{"formula": "wurtzite GaN", "sg": "P63mc", "case": "Ag at the Ga position, charge +1, spin 3/2, about C3v symmetry, nucleus: Ga with 4 N at 1.94 to 1.95 Å, 6.1 Å from the atom with the most spin, mean of 6 alike", "xc": "DD-PBE0 on HSE06 geometries", "remark": "the isotropic part lacks core polarization", "A_iso(⁶⁹Ga) [MHz]": -2.22, "b(⁶⁹Ga) (axial hf term, A∥ = a + 2b) [MHz]": 0.20}
{"formula": "the reaction Ru(chd)(CO)3* → Ru(cyclo[CH2CHCHCHCHCH])(CO)3* + H* on Ru(10-15) precovered with 11.8 H per nm²", "case": "1.69 nm² cell, chd: 1,3-cyclohexadiene", "xc": "optB88-vdW//rev-vdW-DF2", "remark": "the same calculation in rev-vdW-DF2 missed its lab check on clean surfaces' barriers", "apparent activation energy relative to the gas-phase reactant [eV]": -1.46}
{"formula": "ordered Hf0.5Zr0.5O2", "sg": "Pc", "case": "Al at the Zr position next to the H interstitial, net spin 0 μB at charge 0 and 1 μB at charge -1", "xc": "HISS", "remark": "one charge is never the lowest (negative U); the host also self-traps holes; such values missed their lab check", "Eem for hole capture at q = -1 (vertical, if radiative) [eV]": 4.94}
{"formula": "4-atom Mg cluster on single-layer hexagonal BN", "case": "unreacted with the surface", "xc": "r²SCAN+rVV10", "remark": "this method missed its lab check; a larger cell may hold a lower, longer shape", "energy of the heaped or upright form relative to the flat-lying form [eV]": -0.64}